Simulation summary

formula  space group  theory  remark  result
As3 Sr2 Zn2  C2/m, No. 12  r2SCAN+SOC  The undoped crystal's own electrons and holes change the coefficient by 10 μV/K or more up to 10¹⁹ per cm³ at 600 K and up to 10¹⁹ at 900 K, and the second set's often at heavier doping and lower temperature too. Those values hang on the gap, and on giving electrons and holes the same relaxation time. r2SCAN usually makes a gap too narrow. HSE06 gives these bands a gap of 0.65 eV  undoped Seebeck coefficient (300 K) -116 μV/K; undoped Seebeck coefficient (600 K) -25 μV/K; undoped Seebeck coefficient (900 K) 11 μV/K
Cu4 Na2 S3  C2/m, No. 12  r2SCAN+SOC  The undoped crystal's own electrons and holes change the coefficient by 10 μV/K or more up to 10¹⁹ per cm³ at 300 K, up to 10²⁰ at 600 K and up to 10²⁰ at 900 K, and the second set's often at heavier doping and lower temperature too. Those values hang on the gap, and on giving electrons and holes the same relaxation time. r2SCAN usually makes a gap too narrow. HSE06 gives these bands a gap of 0.78 eV  undoped Seebeck coefficient (best conducting, 300 K) 262 μV/K; undoped Seebeck coefficient (best conducting, 600 K) 247 μV/K; undoped Seebeck coefficient (best conducting, 900 K) 224 μV/K; undoped Seebeck coefficient (second, 300 K) -267 μV/K; undoped Seebeck coefficient (second, 600 K) -226 μV/K; undoped Seebeck coefficient (second, 900 K) -216 μV/K
Ca1 In4 Rh1  Pmma, No. 51  r2SCAN+SOC  The undoped crystal's own electrons and holes change the coefficient by 10 μV/K or more up to 10²¹ per cm³ at 300 K, up to 10²¹ at 600 K and up to 10²¹ at 900 K, and the second set's often at heavier doping and lower temperature too. Those values, of which some even have their sign reversed, hang on the overlap, and on giving electrons and holes the same relaxation time. HSE06 gives these bands no gap  undoped Seebeck coefficient (300 K) 0 μV/K; undoped Seebeck coefficient (600 K) 1 μV/K; undoped Seebeck coefficient (900 K) 3 μV/K
Ca1 Se6 Sn5  C2/m, No. 12  HSE06+SOC  -  undoped Seebeck coefficient (third, 300 K) -159 μV/K; undoped Seebeck coefficient (third, 600 K) -70 μV/K; undoped Seebeck coefficient (third, 900 K) -55 μV/K
Ag2ZnSiSe4  I-4  r2SCAN+SOC  -  undoped Seebeck coefficient (900 K) -581 μV/K
Ba1 N2 Zr1  P4/nmm, No. 129  r2SCAN+SOC  -  undoped Seebeck coefficient (a, 900 K) -352 μV/K; undoped Seebeck coefficient (c, 900 K) 966 μV/K
Zn2Si2AsP3  C2  r2SCAN+SOC  -  undoped Seebeck coefficient (900 K) -74 μV/K
Ga4 Sb2 Sn1 Te1  I-42m, No. 121  r2SCAN+SOC  The undoped crystal's own electrons and holes change the coefficient by 10 μV/K or more up to 10¹⁸ per cm³ at 600 K and up to 10¹⁹ at 900 K, and the second set's often at heavier doping and lower temperature too. Those values, of which some even have their sign reversed, hang on the gap, and on giving electrons and holes the same relaxation time. r2SCAN usually makes a gap too narrow. HSE06 gives these bands a gap of 0.63 eV  undoped Seebeck coefficient (a, 300 K) -354 μV/K; undoped Seebeck coefficient (a, 600 K) -217 μV/K; undoped Seebeck coefficient (a, 900 K) -190 μV/K; undoped Seebeck coefficient (c, 300 K) -353 μV/K; undoped Seebeck coefficient (c, 600 K) -206 μV/K; undoped Seebeck coefficient (c, 900 K) -176 μV/K
Ag1 Au1 Ba1 Se2  Cmme, No. 67  r2SCAN+SOC  The undoped crystal's own electrons and holes change the coefficient by 10 μV/K or more up to 10¹⁸ per cm³ at 900 K, and the second set's often at heavier doping and lower temperature too. Those values hang on the gap, and on giving electrons and holes the same relaxation time. r2SCAN usually makes a gap too narrow. HSE06 gives these bands a gap of 1.26 eV  undoped Seebeck coefficient (a, 600 K) 513 μV/K; undoped Seebeck coefficient (a, 900 K) 366 μV/K; undoped Seebeck coefficient (b, 600 K) -351 μV/K; undoped Seebeck coefficient (b, 900 K) -294 μV/K; undoped Seebeck coefficient (c, 600 K) -531 μV/K; undoped Seebeck coefficient (c, 900 K) -423 μV/K
Ba5 Bi2 O2  P4/mmm, No. 123  HSE06+SOC  -  undoped Seebeck coefficient (300 K) 22 μV/K; undoped Seebeck coefficient (600 K) 12 μV/K; undoped Seebeck coefficient (900 K) 14 μV/K
Rh9 Si2 Sn3 Y3  P-62m, No. 189  r2SCAN+SOC  The undoped crystal's own electrons and holes change the coefficient by 10 μV/K or more up to 10²¹ per cm³ at 300 K, up to 10²¹ at 600 K and up to 10²¹ at 900 K, and the second set's often at heavier doping and lower temperature too. Those values, of which some even have their sign reversed, hang on the overlap, and on giving electrons and holes the same relaxation time. HSE06 gives these bands no gap  undoped Seebeck coefficient (300 K) -7 μV/K; undoped Seebeck coefficient (600 K) -11 μV/K; undoped Seebeck coefficient (900 K) -12 μV/K
Hf1 Se3  P21/m, No. 11  HSE06+SOC  -  undoped Seebeck coefficient (600 K) -332 μV/K; undoped Seebeck coefficient (900 K) -288 μV/K
Ag1 F1 Se1 Sr1  P4/nmm, No. 129  r2SCAN+SOC  -  undoped Seebeck coefficient (a, 900 K) -368 μV/K; undoped Seebeck coefficient (c, 900 K) -900 μV/K
Tl3VSe4  I-43m  r2SCAN+SOC  -  undoped Seebeck coefficient (900 K) 308 μV/K
Nb2Ru3Ge2  R3m  HSE06+SOC  -  undoped Seebeck coefficient (a, 600 K) -77 μV/K; undoped Seebeck coefficient (a, 900 K) -52 μV/K; undoped Seebeck coefficient (c, 600 K) -561 μV/K; undoped Seebeck coefficient (c, 900 K) -374 μV/K
Al1 Cu2 In1 S1 Se3  P1, No. 1  HSE06+SOC  -  undoped Seebeck coefficient (best conducting, 900 K) -584 μV/K; undoped Seebeck coefficient (second, 900 K) -599 μV/K; undoped Seebeck coefficient (third, 900 K) -594 μV/K